Simulation summary

Sc6WO12 (space group R-3, No. 148), uniaxial strain ε = -2% along [1-100]; SCAN0; calculated band gap: 5.7 eV
wolframite InNbO4; HSE06; calculated band gap: 4.9 eV
Ti3Co3Al2 (space group R32, No. 155); HSE06; calculated band gap: 0.0 eV
CdHgZn4S6 (space group P3m1, No. 156); HSE06; calculated band gap: 1.8 eV
SiCl4 (space group I-43m, No. 217), pressure: 0.5 GPa; DD-r²SCANH; calculated band gap: 9.8 eV
Rh10SnGe5 (space group Pm, No. 6); HSE06; calculated band gap: 0.0 eV
CaVCrB6 (space group Imm2); vdW-DF3-opt1; calculated band gap: 0.0 eV
Ga2Al4As5P (space group P3m1, No. 156); evGW0@r²SCAN; calculated band gap: 2.1 eV
InAlS2Se (space group Cmc21, No. 36), under biaxial strain of -1.5% in the (010) plane; LMBJ; calculated band gap: 2.8 eV
Cu5Ge (space group R32), +0.75% uniaxial strain along [11-20]; vdW-DF3-opt2; calculated band gap: 0.0 eV
Y4RhTe3 (space group Cmmm, No. 65); OFR2; calculated band gap: 0.0 eV
TaNbPdTe6 (space group Cm); r²SCAN; calculated band gap: 0.0 eV